a-SiO2 terminated by OH at an areal density of 4.1 nm⁻², band of the bend of OH bonded to Si (mixed with the Si-O stretch of O bonded to Hf and Si; Si-O stretch of OH bonded to Si; the higher in wavenumber of 2 such; one mode per cell) at the reacting site after the step O-H* + (O)2Hf(C5H5)(NMe2)* → (O)3Hf(C5H5)* + HNMe2 (earlier: HfCp(NMe2)3 binds at O-H and loses NMe2 as HNMe2, then the grafted group loses NMe2 as HNMe2 to another O-H), A_cell = 1.5 nm²
functional: PBEsol
remark: not checked against measurements; one small patch, and a learned potential made the glass; the product may have lower forms
infrared intensity (per cell, field normal to the surface): 270 km/mol

otherwise H-covered Si(111), band of the umbrella of SiH3 bonded to Si (one mode per cell) at the reacting site after the step Si2H6(g) → Si2H5* + H* (at two neighbouring top atoms (bare Si and bare Si)), 1.2 nm² cell
functional: rev-vdW-DF2
remark: not checked against measurements; the product may have lower forms
infrared intensity (per cell, field normal to the surface): 36 km/mol